DFT results

The recoil ejection of F from the surface of fluorinated bixbyite In2O3(111), 3.4 bridge-bonded F per nm² (kick along the outward normal to the F atom, which has 2 F-In bonds to the surface and is outermost, 1.78 nm² cell at 0 K) was studied in r²SCAN molecular dynamics (remark: not checked against measurements), where its estimated outward kinetic energy of the ejected F atom after a recoil of 7.572 eV equals 2.41 eV.

Within r²SCAN molecular dynamics, the recoil ejection of F from the surface of surface obtained by adding 6.7 F atoms per nm² to bare Al(110) (kick along the outward normal to the F atom, which has 1 F-Al bond to the surface and is outermost, 0.90 nm² cell at 0 K) (remark: not checked against measurements) is found to have an estimated outward kinetic energy of the ejected F atom after a recoil of 8.173 eV of 0.08 eV and an estimated outward kinetic energy of the ejected F atom after a recoil of 10.42 eV of 2.73 eV.